Formula, Symmetry, System, Method, Result
rhombohedral Cu₆Ir, No. 166, -1% uniaxial strain along [0001], PBEsol, calculated band gap 0.00 eV
La4In5Te13, Pbam, -, SevenNet-0 (machine-learned potential), bulk modulus 40 GPa